Calculated properties

Task: estimate the PBEsol ΔSCF on r²SCAN+rVV10 geometries result for a C atom (bonded to 2 H, N and C; C-N 1.46 Å, C-C 1.53 Å; one of 3 alike) of intact adsorbed Hf(NEtMe)4 on (0001) face of ruthenium with 25% of its hcp hollows filled by oxygen in a 2×2 superstructure (adsorption density 0.57 nm⁻²) (remark: its lab check passed, but had no case like this; the hole is probably overscreened in this small cell; a charge-transfer final state, so the main line may lie higher).
Answer: C 1s binding energy (referenced to the Fermi level, calibrated to one measured line) 286.07 eV

Q: What does HISS give for an O dangling bond (backed by one Si) with added H near the interface of amorphous SiO2 on monolayer MoS2 (within non-crystalline SiO2, 0.8 Å from interface no. 2) (remark: one site in one model; a lower structure may be missing; the same calculation in HSE06 missed its lab check)?
A: The H binding energy vs. the free atom, positive when bound, E_F at the 1L-MoS2 mid-gap is 5.00 eV and the energy to remove the bound H as a free atom, with E_F at the CBM of monolayer MoS2 is 3.93 eV.

Task: estimate the result of a mean-field microkinetic model on RPBE//rev-vdW-DF2 (worse than guessing on published processes) for Rh(111) surface under thermal ALD of Rh with [RhCl(CO)2]2 and N2H4 supplied in turn (doses: 10 Pa for 2 s then 100 Pa for 10 s, with 5 s purges) (remark: this model missed its lab check; the model has no sink for the precursor's carbon, so any that stays limits growth; no growth of Rh; that may be false, as this functional puts deposition too far uphill).
Answer: net per-cycle Rh growth at 100 °C 0.0065 atoms/nm²

Q: What does ωB97X-D3(BJ) give for the product complex of the gas-phase ligand exchange Ru(CH2CHCH2)2(cod) + SiH2Cl2 → Ru(CH2CHCH2)(cod)Cl + SiH2ClCH2CHCH2 (singlet; cod: 1,5-cyclooctadiene)?
A: The ΔS(298 K, 1 bar) relative to separated reactants is -163.3 J/(mol K) and the net charge of the first reactant fragment from Hirshfeld population analysis is 0.27 e.

Task: estimate the harmonic transition-state theory on RPBE//rev-vdW-DF2 result for the reaction Hf(HF)(NH)F3* → Hf(NH)F3* + HF* on Hf/N-terminated HfN(100) (remark: freeing the products takes more than this barrier; a reactant or product has no intact minimum).
Answer: log10 of the forward rate constant in s⁻¹ at 200 °C 10.5, log10 of the forward rate constant in s⁻¹ at 300 °C 10.9 and log10 of the forward rate constant in s⁻¹ at 400 °C 11.2

Task: estimate the DFT (r2SCAN) result for carbon on the antimony sublattice at the Sb-core 30° Shockley partial dislocation in cubic gallium(III) antimonide (GaSb) (space group F-43m, cubic) (Burgers vector 1/6⟨112⟩, line along ⟨110⟩, glide plane (111), core structure: glide set, with its core atoms paired along the line, one defect per 17.3 Å of line).
Answer: nearest-neighbor distance of C at the dislocation core, charge state -1 2.03 angstrom, Loewdin partial charge of the carbon atom at the dislocation core, for overall defect charge -1 -0.73 e, distance from the dislocation core center to the most stable site, q = -1 4.8 angstrom and ΔV/V (Voronoi) of its most favorable site in the clean core (q = -1) -4.3 %

Q: What does r²SCAN on r²SCAN+rVV10 geometries give for a surface N atom (bonded to 3 H and Si; donating 2 H bonds to N, donating an H bond to O; level with the adsorbate-free surface's top heavy atom) beside reacted acetylacetone (enol) (split into C5H7O2 (with no bond to the surface) and H (on N)) on β-Si3N4(10-10) surface with 4.5 NH2 and 4.5 NH groups per nm² (adsorption density 0.76 nm⁻²) (remark: other products may be lower)?
A: The Bader charge on N in the ground state is -1.60 e and the Bader charge of N with the core hole (hole charge included) is -1.54 e.

Task: estimate the r²SCAN+rVV10//rev-vdW-DF2 result for the reaction Ir(EtCp)(chd)* + O* → Ir(cyclo[CH2CHCHCHCHCH])(EtCp)* + OH* on Ir(100) (chd: 1,3-cyclohexadiene) (remark: this method puts whole depositions too far uphill; an adsorbed state has a lower form, perhaps behind a barrier; an adsorbate's ring lies on the surface, and has nearly left its metal).
Answer: Δ_rE for separately adsorbed species -4.46 eV

Task: estimate the r²SCAN on HSE06 geometries result for the zirconium-fluorine pair (ZrLa–FO) in hexagonal lanthanum(III) oxide (space group P-3m1, trigonal) (q = -1, S = 1/2, 6-fold coordinated O site with a mean La–O distance of 2.73 Å, approximate C1 symmetry) (remark: the cell is far too small for this state).
Answer: integrated spin density summed over all F sites 0.00 electrons, integrated spin density summed over all La sites 0.56 electrons, integrated spin density summed over all O sites 0.43 electrons and integrated spin density summed over all Zr sites 0.01 electrons

Q: What does rev-vdW-DF2 give for a Zn_SnV_S defect pair in a free-standing 1T-SnS2 monolayer (remark: the same atoms are lower as another defect; an unsure charge correction; such values missed their lab check)?
A: The ε(+2/0) − E_v is 0.09 eV, the E_c − ε(+2/0) is 1.40 eV and the (+2/0) charge transition level relative to the vacuum level is -6.86 eV.

Task: estimate the PBEsol on r²SCAN geometries result for La on Pd's site in amorphous Pd80Si20 (mean over sites) (remark: not checked against measurements; a learned potential made the glass).
Answer: substitution energy relative to bulk La and bulk Pd -0.95 eV

Task: estimate the PBEsol in Quantum ESPRESSO on r²SCAN+rVV10 geometries result for an MFM capacitor of tetragonal (P4mm) BaTiO3 (001) with its Co-terminated CoAl(001) top and bottom electrodes shorted (17 cation-containing layers, TiO2 facing the electrodes, CoAl of CsCl type strained into registry with the film, atomically abrupt, monodomain) (remark: the same calculation in HSE06 missed its lab check; carriers spilled into the film in r2SCAN+rVV10, so barriers and fields reflect a pinned band edge, not the interface).
Answer: φ_Bn at the interface where P points from the electrode into the film 0.45 eV, electron injection barrier at the electrode to which the polarization points -0.16 eV, p-type Schottky barrier with polarisation pointing away from the interface 1.37 eV and depth of the valence-band maximum below the electrode Fermi level (P toward the interface) 1.98 eV

Q: What does r²SCAN+rVV10 give for the band of the Al-O stretch of OH bonded to two Al and Hf (the higher in wavenumber of 2 such; one mode per cell) at the reacting site after the step O-H* + O-HfCl3* → (O)2HfCl2* + HCl (earlier: HfCl4 binds at O-H and loses Cl as HCl) on hydroxylated α-Al2O3(0001), with 15.3 bridging OH per nm² (1.4 nm² cell) (remark: the product may have lower forms)?
A: The average length of the bonds undergoing the stretching vibration is 1.818 angstrom and the Cartesian IFC between the bonded atoms in the bond direction is 10.8 eV/Å².

Q: What does DFT (r2SCAN) give for a Zn atom (bonded to 4 O; 3.31 Å from the defect) at interstitial H (charge +1; as a hydroxyl; nearest metals Zn at 2.4 Å, Ga at 2.4 Å, Zn at 2.6 Å, In at 2.7 Å and Ga at 3.3 Å) in amorphous In-Ga-Zn-O (In:Ga:Zn = 1:1:4) (remark: such values missed their lab check; a learned potential made the glass; includes a lasting rearrangement of the glass)?
A: The C_Q(⁶⁷Zn) is -12.8 MHz and the EFG tensor asymmetry is 0.55.

Q: What does DFT (r2SCAN) give for an O atom (bonded to 2 In and 1 Ga; 3.25 Å from the defect) at an O vacancy holding two H (charge +2; as one H on metal and a hydroxyl; the missing O was bonded to 1 In and 2 Ga; nearest metals Ga at 1.8 Å, Ga at 2.0 Å, In at 2.6 Å, In at 3.3 Å and In at 3.3 Å) in amorphous In-Ga mixed oxide with a molar In-to-Ga ratio of 2:1 (remark: not checked against measurements; a learned potential made the glass; includes a lasting rearrangement of the glass; without the cell's charged background, about 0.2 eV higher per unit of positive charge; with the core hole its sign may differ)?
A: The O 1s binding energy shift without final-state effects, relative to the O average in the defect-free film is 0.30 eV and the initial-state chemical shift of the O 1s XPS binding energy from the same atom's defect-free value is 0.00 eV.

Task: estimate the LAK on r²SCAN geometries result for an O atom (bonded to 1 In, 1 Ga and 1 Zn; 3.83 Å from the defect) at an O vacancy (charge +2; the missing O was bonded to 2 Ga and 2 Zn; nearest metals Ga at 2.0 Å, Zn at 2.4 Å, Ga at 2.8 Å, Zn at 2.9 Å and Zn at 3.3 Å) in amorphous In-Ga-Zn oxide (In:Ga:Zn = 1:4:1) (remark: such values missed their lab check; a learned potential made the glass).
Answer: ¹⁷O quadrupolar coupling constant C_Q 5.96 MHz

Q: What does RPBE give for a single Co adatom on Mo(110) with Ge in a quarter of its top layer (remark: not checked against measurements; the added element's arrangement is assumed)?
A: The adatom migration barrier for hopping in the most favourable direction is 0.576 eV and the surface exchange barrier is 0.394 eV.

Task: estimate the DFT (r2SCAN) result for an O atom (bonded to 4 In; 2.58 Å from the defect) at interstitial H (charge -1; as H on metal; nearest metals In at 1.8 Å, In at 2.0 Å, In at 2.9 Å, In at 3.1 Å and In at 3.1 Å) in In2O3 with an amorphous structure (remark: such values missed their lab check; a learned potential made the glass; usually not the lowest form at this charge; includes a lasting rearrangement of the glass).
Answer: ¹⁷O quadrupolar coupling constant C_Q 1.78 MHz and EFG tensor asymmetry 0.37

Q: What does r²SCAN on HSE06 geometries give for the zinc-magnesium pair (ZnGa–MgGa) in beta-gallia (charge 0, spin 1, on the Ga site with 4 O at a mean 1.84 Å and the Ga site with 6 O at a mean 2.00 Å, about C1 symmetry, nucleus: Mg with 6 O at 2.01 to 2.13 Å, part of the defect, 2.07 Å from the atom with the most spin) (remark: the ground state is unsure; the isotropic part lacks core polarization)?
A: The A_iso(²⁵Mg) is 1.10 MHz and the b(²⁵Mg) = (A∥ − a)/2 is -0.10 MHz.

Task: estimate the PBEsol on r²SCAN geometries result for one impact of a neutral 50 eV Ar atom on bare TiN(100) (incident along the normal, on a line that passes 0.63 Å from N at the top and 1.49 Å from Ti 0.2 Å below the top, slab at 0 K, at the moment of the greatest force on the projectile) (remark: not checked against measurements; one trajectory, not a mean).
Answer: potential energy relative to the slab at rest and the projectile at infinity 21.22 eV

Task: estimate the PBE0-D3(BJ)//ωB97X-D3(BJ) result for the product complex of the gas-phase ligand exchange Ir(acac)(cod) + AlCl3 → Ir(cod)Cl + Al(acac)Cl2 (singlet; acac: acetylacetonate, cod: 1,5-cyclooctadiene) (remark: not checked against measurements).
Answer: enthalpy at 298 K with respect to the infinitely separated reactants -187.7 kJ/mol

Q: What does DFT (r2SCAN) give for the hydrogen-vacancy pair (H_i–V_Ga) in CuAu-type InGaAs2 (In and Ga in alternate (001) planes (the real alloy is mostly random), charge -2, Cs symmetry, local vibrational mode: the 2nd highest of 3, a bend or wag of H across its bond to As)?
A: The fractional contribution of the defect's hydrogen atom to the kinetic energy of the mode is 0.97 and the inclination to the c axis of the motion of the hydrogen atom in the defect is 37 °.

Task: estimate the PBEsol on r²SCAN geometries result for B substituted at the W position in non-crystalline Ta40W35Si25 (averaged over sites) (remark: not checked against measurements; a learned potential made the glass; only 1 site gave a value; sites were chosen for an easy hop of the host's atom).
Answer: solute–vacancy binding energy for an adjacent W vacancy (positive = attraction) 0.66 eV and ΔQ relative to W self-diffusion (ΔE_m − E_b, vacancy mechanism, E_b > 0 for attraction) -1.82 eV

Task: estimate the rev-vdW-DF2 result for an ordered monolayer of the carboxylic acid C8H8O2 (R-COOH → RCOO* + H*, R = benzyl, H* on a surface anion) on bare GaN(10-10) (3.04 molecules per nm², 1 per cell).
Answer: average number of bonds anchoring the adsorbate to the surface 2 per molecule and mean d(O_mol–Ga_surf) 1.98 angstrom

Task: estimate the hybrid DFT (HSE06) result for Nb on Zr's site next to interstitial F in monoclinic ZrO2 (space group P21/c) (charge -2, spin 1, about C1 symmetry, nucleus: Zr with 7 O at 2.03 to 2.30 Å, 3.39 Å from the atom with the most spin) (remark: not checked against measurements; the sign means little, as η is near 1).
Answer: ⁹¹Zr nuclear quadrupole coupling constant (NQCC) 34.4 MHz and asymmetry parameter of the electric-field-gradient (EFG) tensor 0.93

Q: What does r²SCAN on r²SCAN+rVV10 geometries give for 2H-WSe2 (P63/mmc) with Cl on 2.08% of the Se sites (6.7×10²⁰ cm⁻³) (bulk layered crystal, periodic array of neutral dopants, at the undoped r2SCAN+rVV10 lattice, no spin-orbit coupling) (remark: the same calculation in HSE06 missed its lab check)?
A: The calculated ΔE_g on doping (host-like band edges) is -0.034 eV.

Q: What does rev-vdW-DF2//r²SCAN+rVV10 give for the etch step *YF3 + *O + HF(g) + H2O(g) → *YF3-F + *O-H + H2O(g) (HF splitting its H-F bond over YF3 and O, with H2O as the proton's relay) on bixbyite Y2O3(111) fluorinated to 9.3 F nm⁻² (simulation box with 1.94 nm² in-plane area) (remark: not checked against measurements; the surface has many forms, and lower ones may exist)?
A: The activation barrier relative to the adsorbed reactants is 0.96 eV, the E_TS (relative to separated reactants) is -0.45 eV and the reverse barrier from the adsorbed products is 0.41 eV.

Task: estimate the optB88-vdW on rev-vdW-DF2 geometries result for an ordered monolayer of the thiol C6H6S (R-SH → RS* + H*, R = phenyl, H* on a surface anion) on bare tetragonal SrTiO3(001), SrO-ended (remark: this kind of calculation missed its lab check; at one density or more, protons moved, so the layer isn't quite the equation's product).
Answer: grafting density σ with minimum energy per molecule (σ = 2.2, 3.3 or 4.95) 2.20 molecules/nm²

Task: estimate the r²SCAN on HSE06 geometries result for the boron-boron pair (BSi–BSi) in sinoite (disilicon dinitride oxide) (charge -1, spin 1/2, about C1 symmetry, nucleus: O with 1 B at 1.47 Å and 1 Si at 1.61 Å, 2.51 Å from the atom with the most spin).
Answer: ¹⁷O C_Q -6.46 MHz and Voronoi atomic spin population ρ 0.031 electrons

Q: What does PBEsol on HSE06 geometries give for the zinc-carbon pair (ZnAl–CN) in wurtzite aluminium nitride (charge -1, spin 1/2, about C3v symmetry, nucleus: Al with 3 N at 1.89 to 1.92 Å and 1 C at 1.91 Å, 1.91 Å from the atom with the most spin, mean of 3 alike) (remark: the isotropic part lacks core polarization)?
A: The isotropic hyperfine parameter a for ²⁷Al is -20.8 MHz and the ²⁷Al dipolar hyperfine coupling b (A_∥ = a_iso + 2b) is 1.60 MHz.

Task: estimate the HSE06 on r²SCAN geometries result for an O atom (bonded to 3 In; 3.33 Å from the defect) at an O vacancy (charge 0; the missing O was bonded to 2 In and 2 Ga; nearest metals In at 1.9 Å, Ga at 2.1 Å, Ga at 2.2 Å, In at 2.4 Å and Zn at 2.9 Å) in amorphous In-Ga-Zn-O (In:Ga:Zn = 2:1:2) (remark: such values missed their lab check; a learned potential made the glass; it may ionize in a larger cell).
Answer: ¹⁷O quadrupolar coupling constant C_Q 5.36 MHz

Task: estimate the DFT (r2SCAN) result for a C dangling bond (backed by three Si) near the interface of SiO2 on the polar faces of 4H-SiC (0.8 Å into the 4H-SiC from interface 2, the C face, (000-1), of 4H-SiC against SiO2, total charge -1, reaction: C-H → bare C + H in a nearby bond) (remark: one path at one site in one model; the bonds that change differ from those named; the products have a lower arrangement; only H's modes are counted; the same calculation in HSE06 missed its lab check).
Answer: ZPE correction to the forward barrier (H) -0.159 eV, zero-point correction to the forward migration or reaction barrier for ²H -0.113 eV, change in reverse barrier height due to zero-point energy, H case -0.154 eV, ΔZPE‡_rev (D) -0.109 eV, reaction ZPE change, products minus reactants, with ¹H -0.005 eV and reaction-energy shift from zero-point motion for ²H -0.004 eV